NaTa3O8 (Ibam), Na-site Mg (MgNa), optimal growth conditions for forming the defect | r2SCAN with HSE06 band edges | formation energy with Fermi level at valence band top (charge +1) -2.57 eV | formation energy with Fermi level at valence band top (charge 0) 1.65 eV
KCu2NbSe4 (Ama2), K vacancy, in the growth that favours it most | r2SCAN+rVV10 with HSE06 band edges | formation energy with Fermi level at valence band top (charge 0) 1.24 eV | formation energy with Fermi level at valence band top (charge -1) 1.37 eV